Task: estimate the BEEF-vdW on rescaled rev-vdW-DF2 geometries result for the Ir_Ni defect 0.3 Å beneath the Ni/Si-terminated (111) surface of NiSi (axes b < a < c) (remark: the same calculation in rev-vdW-DF2 missed its lab check on pure metals).
Answer: substitution energy of Ir for Ni relative to solid Ir and ferromagnetic bulk Ni -0.57 eV and segregation energy E_seg with respect to the same type of site at a depth of 4.0 Å (negative if this site is favoured) -0.22 eV

Q: What does scalar-relativistic r2SCAN give for the isolated neutral H–Ta diatomic system (lowest electronic state found, spin-unrestricted)?
A: The net number of unpaired electrons at 0.7 Å is 2, the net number of unpaired electrons at 0.8 Å is 2, the net number of unpaired electrons at 0.9 Å is 4, the net number of unpaired electrons at 1 Å is 4, the net number of unpaired electrons at 1.1 Å is 4 and the net number of unpaired electrons at 1.2 Å is 4.

Task: estimate the rev-vdW-DF2 result for CH3NH adsorbed on the Ru(0001) surface.
Answer: adsorbate net charge from Bader charge analysis -0.29 e, change in work function due to adsorption of one adsorbate per 1.02 nm² -0.65 eV and top harmonic vibrational frequency of the adsorbed species 3325 1/cm

Task: estimate the LAK on r2SCAN geometries result for a Ga atom (bonded to 4 O; 3.65 Å from the defect) at interstitial H (charge +1; as a hydroxyl; nearest metals Ga at 2.4 Å, Ga at 2.5 Å, Ga at 3.0 Å, Ga at 3.3 Å and Ga at 3.4 Å) in amorphous Ga2O3 (remark: such values missed their lab check; a learned potential made the glass).
Answer: quadrupole interaction constant C_Q of the ⁷¹Ga nucleus 20.8 MHz

Task: estimate the PBEsol at r2SCAN's lattice result for the Hf_In-O_i associate in InGaZnO4 (P2/m, #10) (Ga and Zn ordered in rows, charge +1, C1 but nearly Cs symmetry, local vibrational mode: the only one, mainly a stretch of O-O) (remark: its lab check passed, but had no case like this).
Answer: ω_harm 968 1/cm

Q: What does DFT-HSE06 give for O interstitial near the amorphous HfO2/amorphous In3GaZn2O8 interface (1.8 Å into the amorphous In3GaZn2O8 from interface 1, bonded to 1 Hf + 1 In + 1 O at charge +2, bonded to 2 Hf + 1 Zn at charge -2) (remark: one site in one model; its depth differs with its charge)?
A: The total spin magnetization in charge state +2 is 0.00 μ_B, the nearest-neighbor distance of the O atom, to O, charge state +2 is 1.404 Å and the IAO-based partial atomic charge on O at total charge +2 is -0.42 e.

Task: estimate the rev-vdW-DF2//r2SCAN+rVV10 result for the reaction Zn* + PMe3(g) → Zn(PMe3)* at a top Zn atom (originally bonded to 4 Cl) on (100) facet of δ-ZnCl2 (1.82 nm² cell) (remark: not checked against measurements).
Answer: reaction energy of the ligand's uptake -1.00 eV

Q: What does HSE06 ΔSCF on r2SCAN geometries give for an In atom (neighbours O at 2.06, 2.08, 2.09, 2.23 and 2.24 Å; nearest metal Zn at 3.21 Å; 2.33 Å from the defect) at an O vacancy (charge +2; the missing O was bonded to 2 In, 1 Ga and 1 Zn; nearest metals Ga at 2.3 Å, In at 2.3 Å, In at 2.5 Å, Zn at 2.7 Å and In at 3.6 Å) in amorphous mixed oxide of indium, gallium and zinc in the atomic proportions 4:1:1 (remark: not checked against measurements; a learned potential made the glass; includes a lasting rearrangement of the glass; without the cell's charged background, about 0.2 eV higher per unit of positive charge)?
A: The In 3d chemical shift in binding energy, referenced to the average of all In sites in the defect-free film is 0.07 eV.

Q: What does B2GP-PLYP-D3(BJ)//ωB97X-D3(BJ) give for gaseous HfBr(NMe2)3 (name: bromotris(dimethylamido)hafnium) (remark: not checked against measurements; the ion is at best metastable)?
A: The vertical detachment energy of the anion is 0.88 eV.

Task: estimate the DFT-PBEsol result for Co on V's site in VSi2 (P6222) (remark: not checked against measurements).
Answer: E_f − E_f,min for Co sites, V-rich limit bounded by zero native defect formation energy 1.09 eV, E_f − E_f,min for Co sites, Si-rich limit bounded by zero native defect formation energy 0.00 eV and formation energy above that of the most favorable Co site, for chemical potentials at the middle of their allowed range 0.00 eV

Q: What does DFT-HSE06 give for polar orthorhombic (Pca21) HfO2 with Y on 12.5% of the cation sites and Nb on 12.5% of the cation sites (stress-free, one quasi-random Hf24Y4Nb4O64 cell, single domain, axis 1 the long one and 3 along the polarization as counted from fluorite) (remark: not checked against measurements)?
A: The stiffness matrix element C11 is 294 GPa, the stiffness matrix element C22 is 385 GPa, the stiffness matrix element C33 is 380 GPa, the stiffness matrix element C23 is 120 GPa, the stiffness matrix element C13 is 78 GPa and the stiffness matrix element C12 is 107 GPa.

Task: estimate the r2SCAN+rVV10 on rescaled rev-vdW-DF2 geometries result for a single tungsten solute atom on a substitutional site 4.3 Å below the (111) surface of rhodium (remark: the same calculation in rev-vdW-DF2 missed its lab check on pure metals; the slab may have a lower magnetic state).
Answer: substitution energy E_sub (W on the Rh site, elemental solid reference states) -1.08 eV

Task: estimate the RPBE result for Cu (Fm-3m) (remark: not checked against measurements).
Answer: ballistic conductance per unit area across the (001) plane 1.05 ×10¹⁵ S/m², ballistic conductance per unit area across the (110) plane 1.11 ×10¹⁵ S/m², ballistic conductance per unit area across the (111) plane 1.06 ×10¹⁵ S/m² and ballistic conductance per area, mean over all planes 1.08 ×10¹⁵ S/m²

Task: estimate the DFT-r2SCAN result for Ru on Al's site in wurtzite AlN (P63mc) (remark: this charge state isn't settled).
Answer: Bader charge of the Ru atom in charge state -1 0.73 e

Task: estimate the PBE0-D3(BJ)//ωB97X-D3(BJ) result for the gas-phase dissociative ionization e⁻ + CF2CFCF2 → CF2=C=CF2⁺ + F + 2 e⁻ (parent molecule: pentafluoroallyl radical) (remark: not checked against measurements).
Answer: thermochemical threshold at 0 K 12.76 eV

Q: What does ωB97M-V without VV10//ωB97X-D3(BJ) give for gaseous Ge(NMe2)4 (name: tetrakis(dimethylamino)germane) (remark: not checked against measurements)?
A: The average static electronic dipole polarizability is 24.1 Å³.

Q: What does DFT-r2SCAN give for a Si_B center in BN (F-43m, #216) (in its lowest form at each charge) (remark: not checked against measurements)?
A: The elastic dipole P at charge +1, Fermi level at the valence band maximum, with P_ij = P δ_ij (positive for expansion of the host) is 16.8 eV.

Task: estimate the rev-vdW-DF2 result for the reaction MeCpH* → (MeCp)* + H* on Pt(111) (MeCpH: 1-methylcyclopentadiene).
Answer: r(C···H) of the scissile bond in the transition structure 1.54 Å, modulus of the imaginary harmonic frequency of the transition structure on a rigid slab 637 1/cm, net adsorbate charge at the transition state from Bader analysis 0.25 e and zero-point energy correction to the forward activation energy -0.19 eV

Q: What does r2SCAN + T-matrix and Boltzmann transport give for Y on Ge's site in rutile GeO2 (P42/mnm) (charge -1, no free-carrier scattering, 1e20 defects/cm³) (remark: this method missed its lab check on dopants that give free carriers; the defect's scattering is probably a little low; rough, as an atom is too loosely held to be harmonic)?
A: The in-plane (⊥ c) lattice thermal conductivity at room temperature is 33.8 W/(m K) and the phonon thermal conductivity parallel to the c-axis at room temperature is 53.3 W/(m K).

Task: estimate the HSE06 + Boltzmann transport with a constant relaxation time result for Ni2B (I4/mcm, #140) (r2SCAN structure) (remark: the same calculation in r2SCAN missed its lab check on Hall coefficients for a constant mean free path).
Answer: low-field Hall coefficient R_0 for H ∥ a at T = 295 K 0.514 ×10⁻¹⁰ m³/C, 295 K low-field ordinary Hall coefficient (B along c, electrons negative, holes positive) -0.228 ×10⁻¹⁰ m³/C and 295 K ordinary Hall coeff. (low field, avg. over directions, − for electrons, + for holes) 0.266 ×10⁻¹⁰ m³/C

Task: estimate the HSE06 on r2SCAN geometries result for a Ga atom (bonded to 4 O at 1.81 to 1.94 Å) in amorphous gallium-zinc oxide (5:1 Ga:Zn) (defect-free, quenched sample 1) (remark: such values missed their lab check; a learned potential made the glass).
Answer: quadrupole interaction constant C_Q of the ⁷¹Ga nucleus -20.7 MHz

Q: What does DFT-PBEsol give for a-Mo5Si3 (melt-quenched) (remark: a learned potential made the glass)?
A: The shortest Si–Si distance is 2.31 Å, the minimum Si–Mo interatomic distance is 2.32 Å and the shortest Mo–Mo distance is 2.39 Å.

Task: estimate the transition-state theory on r2SCAN+rVV10 result for one NO molecule in hydrogenated amorphous silicon carbonitride (SiCN:H) with 21% H (modelled as Si46N32C26H28) (at one cell's bottleneck, in a ring of 11 Si, 7 C and 4 N atoms, centred 1.89 Å from the nearest atom of the undisturbed glass, closest contact O to H 2.05 Å) (remark: not checked against measurements; the glass is a bond-switching model; the search can miss sites where the gas takes an electron or reacts; for the intact gas, which may also react with the glass; uncertain by an order of magnitude or more; a real film may be far more permeable).
Answer: log10 permeability coefficient (mol m⁻¹ s⁻¹ Pa⁻¹) for that cell at 25 °C, dilute gas -20.6, log10 permeability coefficient (mol m⁻¹ s⁻¹ Pa⁻¹) for that cell at 200 °C, dilute gas -18.6 and log10 permeability coefficient (mol m⁻¹ s⁻¹ Pa⁻¹) for that cell at 400 °C, dilute gas -17.4

Task: estimate the TASK on r2SCAN+rVV10 geometries result for a shorted capacitor of tetragonal (P4mm) PbTiO3 (001) between Pt(001) electrodes (25 cation planes thick, ending in TiO2, fcc Pt strained to fit the film, abrupt single-domain model) (remark: the same calculation in r2SCAN+rVV10 missed its lab check; includes any change in the interface's bonding).
Answer: switching-induced shift of the electron injection barrier (P away from minus toward the electrode) 0.52 eV